We ran optB88-vdW//rev-vdW-DF2 on Ru(CO)₅ on NH-precovered Ru(0001) (7.5 NH/nm²) (A = 1.59 nm²) (remark: the same calculation in rev-vdW-DF2 missed its lab check on clean surfaces; a ligand is bound by another atom than usual; an adsorbed state may be short-lived; it may split as it lands; the layer has a lower arrangement that the search missed) and found that its energy of adsorption (negative = exothermic) is -4.18 eV and its change in adsorption energy relative to the clean surface (positive = weaker binding) is 0.14 eV.
We ran RPBE//rev-vdW-DF2 on HI on PF₃-precovered Mo(110) (3.6 PF₃/nm²) (A = 1.12 nm²) (remark: the same calculation in rev-vdW-DF2 missed its lab check on clean surfaces) and found that its energy of adsorption (negative = exothermic) is -0.34 eV.